First-principles data

r²SCAN predicts that antifluorite disodium selenide [Fm-3m] has a calculated band-gap energy of 2.70 eV.